First-principles data

Task: estimate the r²SCAN+D4 result for a nanosheet of Bi5SbTe3Se6.
Answer: formation energy from the elements -0.29 eV/atom

Q: What does PBEsol give for HgCaF2I2 [R-3m, No. 166]?
A: The formation energy from the elements is -2.05 eV/atom.

Q: What does PBEsol give for InAlAsSb [P3m1]?
A: The formation energy from the elements is -0.18 eV/atom.

Task: estimate the PET-MAD-S 1.6 (machine-learned potential) result for SnNaP [P6_3mc, No. 186].
Answer: formation energy from the elements -0.41 eV/atom

Task: estimate the PBE result for ordered Cd0.25Mg0.75Se0.5Te0.5 [Cmm2, No. 35].
Answer: formation energy from the elements -0.92 eV/atom

Q: What does PBE+D3(BJ) give for SbI3F8 [P-1, No. 2]?
A: The formation energy from the elements is -1.68 eV/atom.

In experiments on CdTe (F-43m), the formation enthalpy is -22.1 kcal/mol (zincblende).
Task: estimate the PET-OMat-S (machine-learned potential) result for zinc-blende CdTe [F-43m, No. 216].
Answer: formation energy from the elements -0.46 eV/atom

Q: What does WC give for AgAlTe2 [I-42d]?
A: The formation energy from the elements is -0.25 eV/atom.

Q: What does r²SCAN+rVV10 give for ordered Sn0.5Ge0.5Bi2Te4 [C2/m, No. 12] (remark: doubtful: it includes the strain energy of another functional's geometry)?
A: The formation energy from the elements is -0.21 eV/atom.

Task: estimate the LDA result for PdCs2I2Br4 [I4/mmm, No. 139].
Answer: formation energy from the elements -1.31 eV/atom

In the lab, InN (P63mc) shows a formation enthalpy of -17.6 kJ/mol, or -0.0912 eV/atom (wurtzite, 298 K).
Q: What does WC give for wurtzite InN [P6_3mc, No. 186] (remark: doubtful: it includes the strain energy of another functional's geometry)?
A: The formation energy from the elements is -0.16 eV/atom.

Q: What does PET-OMat-S (machine-learned potential) give for ordered Al0.75In0.25As0.25Sb0.75 [R3m, No. 160]?
A: The formation energy from the elements is -0.18 eV/atom.

Q: What does PET-OMat-S (machine-learned potential) give for ZnCd4S4Te [I-4m2]?
A: The formation energy from the elements is -0.61 eV/atom.

Q: What does r2SCAN give for Nb2TaSr3O9 [P-3m1, No. 164]?
A: The formation energy from the elements is -3.11 eV/atom.

Task: estimate the PET-OMat-S (machine-learned potential) result for BiInNi2 [Pmn2_1, No. 31].
Answer: formation energy from the elements 0.00 eV/atom

Q: What does SevenNet-0 (machine-learned potential) give for Sc3GaSeTe5 [Pm, No. 6]?
A: The formation energy from the elements is -1.08 eV/atom.

Q: What does PBEsol give for ordered CdTe0.5S0.5 [Cm, No. 8]?
A: The formation energy from the elements is -0.48 eV/atom.

In the lab, KNO3 (niter, Pnma) shows a formation enthalpy of -117.76 kcal/mol (298 K).
Q: What does r2SCAN give for KNO3 [R3m, No. 160]?
A: The formation energy from the elements is -1.07 eV/atom.

Q: What does PET-OMAD-S (machine-learned potential) give for a nanosheet of PbAl2GeI2 [P3m1, No. 156] (number of layers: 1) (remark: doubtful: it includes the strain energy of another functional's geometry)?
A: The formation energy from the elements is -0.17 eV/atom.

Task: estimate the PBE+D3(BJ) result for BiSbSe2S [R3m].
Answer: formation energy from the elements -0.34 eV/atom

Q: What does r2SCAN give for Cd4ZnHg3Se8 [Cm] (remark: doubtful: it includes the strain energy of another functional's geometry)?
A: The formation energy from the elements is -0.57 eV/atom.

Q: What does LDA give for ordered Hf0.5Zr0.5Se3 [Pm, No. 6] (remark: doubtful: it includes the strain energy of another functional's geometry)?
A: The formation energy from the elements is -1.07 eV/atom.

Q: What does PBEsol give for Ga2AlN3 [Imm2, No. 44]?
A: The formation energy from the elements is -0.87 eV/atom.

Task: estimate the PBEsol result for SnAl2PbO6 [R3, No. 146].
Answer: formation energy from the elements -2.14 eV/atom